Calculated properties

[PBEsol ΔSCF on r²SCAN+rVV10 geometries] amorphous SiO2 with 4.1 Si-CH3 per nm², C atom (in C2H5; bonded to 3 H and C) of reacted AlEt3 (split into C4H10Al (on O) and C2H5 (on Si)), coverage 0.69 per nm² (remark: not checked against measurements; one small patch, and a learned potential made the glass; other products may be lower): ΔBE(C 1s) vs. C bonded to 3 H and C in AlEt3(g) = -0.38 eV